Computed values

Calculations on Cl substituting for O (3-fold site) in Sr2Ta2O7 (space group C2/m) (1 in 21) with GGA-PBEsol (remark: doubtful: differences from other cells or methods may come from unequal k-meshes, smearings or other settings) yield a maximum atom-resolved spin moment of 0.210 μB.
Calculations on VTiO3 (space group R-3, no. 148) with SCAN+rVV10 yield a maximum atom-resolved spin moment of 2.258 μB.
Calculations on Ge substituting for As in AsOF (space group Cc) (1 in 12) with optB86b-vdW (remark: doubtful: differences from other cells or methods may come from unequal k-meshes, smearings or other settings) yield a maximum atom-resolved spin moment of 0.366 μB.
With HISS, we obtain for the NiAg2Sr2O2Se2(1 0 0) surface (space group I4/mmm, no. 139) (5.9 Å thick layer) a maximum atom-resolved spin moment of 1.742 μB.
Calculations on the PrAsO4(0 0 1) surface (space group I4_1/a, no. 88) (5.7 Å thick layer) with PBEsol+U yield a maximum atom-resolved spin moment of 1.914 μB.
With HSE12, we obtain for a freestanding sheet of CoBr2 (space group P-3m1, no. 164) (2L) a maximum atom-resolved spin moment of 2.686 μB.
With HSE06, we obtain for the SnTiZr(1 0 0) surface (space group I4/mmm, no. 139) (7.9 Å thick layer) (remark: doubtful) a maximum atom-resolved spin moment of 1.530 μB.
Calculations on Sb on the Sn site in SnMgF6 (space group R-3, no. 148) (1 in every 4 substituted) with optB86b-vdW (remark: doubtful: differences from other cells or methods may come from unequal k-meshes, smearings or other settings) yield a maximum atom-resolved spin moment of 0.333 μB.
Calculations on the HfFe2F8(1 1 0) surface (space group I-42m, no. 121) (7.0 Å thick layer) with GGA-PBEsol yield a maximum atom-resolved spin moment of 3.502 μB.
With GGA-PBEsol, we obtain for cubic perovskite MnTlCl3 a maximum atom-resolved spin moment of 4.265 μB. In the lab, MnTlCl3 (phase not stated) shows an ordered moment of 4.7 μB (for Mn, 4.2 K, neutron diffraction).
With r²SCAN, we obtain for the CrKCs2Br6(1 1 0) surface (space group Fm-3m, no. 225) (11.8 Å thick layer) a maximum atom-resolved spin moment of 2.955 μB.
Calculations on Ge on the Ga site (site 2 of 8) in ordered GaSe0.625S0.375 (space group P3m1, no. 156) (1 in every 24 substituted) with Hartree-Fock yield a maximum atom-resolved spin moment of 0.191 μB.
Calculations on the Cr2MnAg2S6(0 1 0) surface (space group C2/m, no. 12) (15.4 Å thick layer) with HSE06 yield a maximum atom-resolved spin moment of 3.564 μB.
Calculations on a freestanding sheet of SnVHf2S8 (space group P2/m, no. 10) (2L) with HISS yield a maximum atom-resolved spin moment of 1.086 μB.
Calculations on beta-Co2As2O7 (space group C2/m, no. 12) with r2SCAN+rVV10 yield a maximum atom-resolved spin moment of 2.672 μB.
With SCAN, we obtain for Nb4PbLi11O16 (space group P2, no. 3) a maximum atom-resolved spin moment of 0.763 μB.